First-principles data

At the r2SCAN+U level, CsCdPuCl<sub>6</sub> (Imma) shows an occupied Pu 5f band center relative to the valence band maximum of -0.66 eV, a Cl 3p orbital occupancy per atom of 5.5 and an occupied Cl 3p band center relative to the valence band maximum of -2.68 eV.